Calculated properties

## formation of SiF(NH2)(OSiH3)2 and SiH3(OH) from HF and Si(NH2)(OSiH3)3 in aqueous solution, undissociated molecules at 1 mol/L in pure water, no explicit solvent
PBE0-D3(BJ)/SMD//B3LYP-D4 results
remark: checked against only a few measurements; the continuum hydrates HF too weakly
Δ_rG(25 °C): -30.6 kJ/mol

## C-type Y2O3, point defect Au(i), with the pure elements as reservoirs
HSE06 results
remark: a lower state may be missing; the guest may have taken a host atom's site; not checked against measurements
defect formation energy of the -1 charge state for E_F at the valence band edge: 8.82 eV

## gas-phase reaction As(NEt2)3 → As(NHEt)(NEt2)2 + C2H4
ωB97M-V//PBE0-D3(BJ) results
remark: not checked against measurements
single-step enthalpy barrier at 298 K: 264.6 kJ/mol
one-step activation free energy at 298 K and 1 bar: 265 kJ/mol
one-step activation free energy at 500 K and 1 bar: 265 kJ/mol
one-step activation free energy at 700 K and 1 bar: 264 kJ/mol

## surface-fluorinated α-Al2O3(0001), 10.2 F nm⁻², reaction Al* + 3 F* + TMEDA(g) → Al vacancy + AlF3(TMEDA)(g) (TMEDA = tetramethylethylenediamine) at a top Al atom (originally bonded to 3 F and 3 O), in a rebuilt form of the surface, 1.37 nm² cell
rev-vdW-DF2//r2SCAN+rVV10 results
remark: not checked against measurements; the starting site has a lower form; the surface has many rebuilt forms, and lower ones may exist
overall reaction energy per atom removed: 2.03 eV

## In0.5Ga0.5P(001) 2×2 surface under H coverage, reaction Ga(CH3)3(g) + H* → Ga(CH3)2* + CH4(g) (exchange with a surface group; the molecule's C atom bonds to the surface group's H atom, and the rest of the molecule stays on the surface) at a surface P atom, one H on each dimer, 1.28 nm² cell
r2SCAN+rVV10 results
remark: one random arrangement of the alloy
zero-point energy correction to the activation energy from the adsorbed state: -0.07 eV
ZPE(TS) − ZPE(separated reactants): -0.02 eV
change in the pre-reaction adsorption energy on including ZPE: 0.04 eV
zero-point vibrational energy (ZPVE) correction to the reaction energy between separated reactants and separated products: 0.06 eV

## Pt(111) (clean surface), reaction Ru(tmm)(CO)3 → C7H5O3Ru* + H* (by C-H scission; Ru(tmm)(CO)3 = tricarbonyl(trimethylenemethane)ruthenium) at a full inhibitor layer of (dimethylamino)trimethylsilane (bound by SiMe3(NMe2) → SiC5H14N* + ½ H2; 1.8 per nm²), 1.67 nm² cell
r2SCAN+rVV10 results
remark: not checked against measurements; other bonds change too; the inhibitors move aside, over an unknown barrier
reaction energy with the products still adsorbed, referenced to the separated reactants: -1.13 eV

## adlayer of N atoms on Mo/Si-terminated t-MoSi2(110), 1.25 nm² cell
rev-vdW-DF2 results
remark: the surface itself rearranges
eΦ at an adsorbate coverage of 5.6 per nm²: 5.12 eV
average net Bader charge on each adsorbate at 5.6 nm^-2: -1.98 e
eΦ at an adsorbate coverage of 8.0 per nm²: 5.39 eV
average net Bader charge on each adsorbate at 8.0 nm^-2: -1.95 e

## InGaZnO4 (P2/m, #10), V(O)-V(O), with its cations ordered, on the O site with 1 Ga + 3 In neighbours at a mean 2.15 Å and the O site with 1 Ga + 3 In neighbours at a mean 2.15 Å, net spin 1 μB at charge +3 and 0 μB at charge +2
HSE06 results
remark: one charge is never the lowest (negative U); such energies were too low in their lab check
vertical emission energy for radiative capture of an electron by the defect in charge state +3: 0.62 eV
vertical excitation energy from the defect level to the CBM, initial charge state +2: 2.55 eV
vertical PL energy, valence band hole captured by the defect at q = +2: 0.47 eV
vertical photoionization energy for hole emission from charge state +3: 2.39 eV

## amorphous SiO2 with a surface Si-CH3 density of 4.1 nm⁻², C atom (in a molecule with no bond to the surface; bonded to 3 H and O; one of 3 alike) of intact adsorbed Si(nPr)(OMe)3, coverage 0.69 per nm²
r2SCAN ΔSCF on r2SCAN+rVV10 geometries results
remark: not checked against measurements; one small patch, and a learned potential made the glass
core-level C 1s binding-energy shift (relative to C bonded to 3 H and O in gaseous Si(nPr)(OMe)3): -0.68 eV
initial-state part of the C 1s shift (relative to C bonded to 3 H and O in gaseous Si(nPr)(OMe)3): -0.07 eV
final-state (screening) part of the C 1s shift (relative to C bonded to 3 H and O in gaseous Si(nPr)(OMe)3): -0.61 eV

## 4H-SiC, N(i)-H(i), net spin 1 μB at charge +1 and 0 μB at charge 0
HSE06 results
remark: such energies were too low in their lab check
vertical emission energy for radiative capture of an electron by the defect in charge state +1: 2.01 eV
vertical excitation energy from the defect level to the CBM, initial charge state 0: 3.01 eV
vertical PL energy, valence band hole captured by the defect at q = 0: 0.14 eV
vertical photoionization energy for hole emission from charge state +1: 1.13 eV

## clean (100) surface of TiN, surface N atom (bonded to 5 Ti, and to Si of the adsorbate; level with the adsorbate-free surface's top heavy atom) beside intact adsorbed SiH3(NiPr2), coverage 0.86 per nm²
r2SCAN ΔSCF on r2SCAN+rVV10 geometries results
remark: its lab check passed, but had no case like this
binding energy of the N 1s photoemission line (zero at the Fermi level, calibrated using one measured line): 397.44 eV
N 1s binding energy shift relative to the substrate peak: 0.23 eV
initial-state term of ΔE_B(N 1s) relative to the substrate line: -0.05 eV
N 1s final-state shift vs. the substrate line: 0.28 eV

## MoO2(NH3)Cl* dissociation to MoO2Cl* + NH3* on β-Mo2N(001) (Mo/N termination)
harmonic transition-state theory on optB88-vdW//rev-vdW-DF2 results
remark: the same calculation in rev-vdW-DF2 missed its lab check on barriers; the program warned about an electronic state; DFT didn't follow the whole path
common logarithm of the rate constant of the back reaction in s⁻¹ per site, at 300 °C and unit coverages: 10.3

## clean C54-TiSi2(001), dicarbonyl(cyclopentadienyl)(ethyl)ruthenium adsorbed, 1.57 nm² cell
optB88-vdW//r2SCAN+rVV10 results
remark: not checked against measurements; includes a rearrangement of the surface; the adsorbed molecule has a nearly broken bond; the slab has a lower form
molecular adsorption energy, E(surface + molecule) − E(surface) − E(molecule): -2.45 eV

## gas-phase dissociative ionization e⁻ + CF3OCHF2 → CF3O⁺ (much stretched) + CHF2 + 2 e⁻, parent molecule: difluoromethyl trifluoromethyl ether
PBE0-D3(BJ)//ωB97X-D3(BJ) results
remark: DFT may falsely share the charge between the ion's pieces
thermochemical threshold at 0 K: 17.05 eV

## clean m-HfO2(001), surface Hf atom (bonded to 4 O, and to S of the adsorbate; 0.8 Å below the adsorbate-free surface's top heavy atom) beside reacted H2S (split into SH (on Hf) and H (on O)), coverage 0.95 per nm²
PBEsol ΔSCF on r2SCAN+rVV10 geometries results
remark: its lab check passed, but had no case like this; the surface is metastable, as it has a lower form; other products may be lower; less sure for a transition metal in a compound
Hf 4f7/2 binding energy shift relative to the substrate peak: -0.18 eV

## Mo(110)-(2×1) with 0.5 ML of O in threefold hollow sites, Cl atom (bonded to Ti, and to Mo of the surface) of intact adsorbed TiCl4, coverage 0.89 per nm²
RPBE ΔSCF on r2SCAN+rVV10 geometries results
remark: its lab check passed, but had no case like this; partly dissociated, with a bond stretched by over 18%; at best metastable, as a reacted form is lower
binding energy of the Cl 2p3/2 photoemission line (zero at the Fermi level, calibrated using one measured line): 198.84 eV

## amorphous TiO2 with 4.1 OH per nm², reaction O-H* + HfCl4 → O-HfCl3* + HCl at a full inhibitor layer of acetylacetone (enol) (bound by Hacac + OH* → C5H7O2* + H2O; 2.0 per nm²), 1.46 nm² cell, gas at 10 Pa
transition-state theory on rev-vdW-DF2//r2SCAN+rVV10 results
remark: not checked against measurements; one patch of a glass that a learned potential made; with estimated vibrations
Arrhenius activation energy at 250 °C, relative to the adsorbed state: 0.72 eV
common logarithm of the forward reaction rate coefficient (per second, from the adsorbed state) at 250 °C: 6.2
log10 of the rate constant of the reverse reaction in s⁻¹ at 250 °C: 8.7
E_a,des of the gaseous product at 250 °C (Arrhenius): 0.38 eV
log10 of the rate coefficient for desorption of the gaseous product in s⁻¹ at 250 °C: 12.2
log10 of the reactive sticking coefficient at 250 °C: 0.0

## substitutional Sn on one Si site 4.2 Å below the Si-terminated TaSi2(10-12) surface
rev-vdW-DF2 results
remark: this method missed its lab check on pure metals
substitution energy E_sub (Sn from solid α-Sn, Si to solid Si): 1.65 eV

## AlHMe2 adsorbed on bare Ge(100), with buckled dimers (p(2×2)), coverage 0.78 per nm², intact
HSE06-D3//r2SCAN+rVV10 results
remark: the same calculation in r2SCAN+rVV10 missed its lab check; counts from the monomer, though the vapour can be largely dimers; at best metastable, as a reacted form is lower in r2SCAN+rVV10
ΔE_ads (negative means binding): -1.21 eV

## amorphous mixed oxide of indium, gallium and zinc in the atomic proportions 2:3:1, In atom (neighbours O at 2.06, 2.10, 2.14, 2.33 and 2.54 Å; nearest metal Ga at 3.12 Å; 3.83 Å from the defect) at an O vacancy (charge +2; the missing O was bonded to 2 In, 1 Ga and 1 Zn; nearest metals Ga at 1.7 Å, Zn at 2.1 Å, In at 2.4 Å, In at 2.5 Å and In at 3.5 Å)
LAK on r2SCAN geometries results
remark: such values missed their lab check, which had only other elements; a learned potential made the glass; includes a lasting rearrangement of the glass
¹¹⁵In quadrupolar coupling constant C_Q: -316 MHz
η_Q: 0.32

## the gas-phase dissociation ZnH(NEtMe) → ZnH + NEtMe
B2GP-PLYP-D3(BJ)//ωB97X-D3(BJ) results
remark: not checked against measurements
BDE(0 K): 3.04 eV

## NiCl2(10-14) plus one NiCl2 unit, reaction Ni* + CO(g) → Ni(CO)* at the added Ni atom (originally bonded to 4 Cl), 1.44 nm² cell
rev-vdW-DF2//r2SCAN+rVV10 results
remark: not checked against measurements; another spin state is close in energy; its electronic state is in doubt
energy change on ligand uptake: -1.22 eV

## Cl on O's site in amorphous In-Ga-Zn oxide (In:Ga:Zn = 1:4:1), at an O site originally bonded to Ga at 1.88 Å, Ga at 1.89 Å, Ga at 2.00 Å, Fermi level at the conduction band minimum, against ½Cl2 and ½O2
HISS results
remark: a learned potential made the glass; not checked against measurements; one site in one model; may include the glass's own relaxation; includes a lasting rearrangement of the glass
energy of formation for charge state +1: 3.14 eV

## a free-standing (001) film of 6 cation layers cut from non-polar orthorhombic (Pbcn) ZrO2, indexed on a 5.0 × 5.6 × 5.2 Å cell, bare
r2SCAN+rVV10 results
remark: not checked against measurements; the Pbcn crystal isn't quite a minimum; the film left that phase as it relaxed, and what it became depends on the search
interlayer separation Δz between cation planes 1 and 2 (plane 1 at the surface, two-face average): 2.252 Å
interlayer separation Δz between cation planes 2 and 3 (plane 1 at the surface, two-face average): 2.782 Å
interlayer separation Δz between cation planes 3 and 4 (plane 1 at the surface, two-face average): 2.296 Å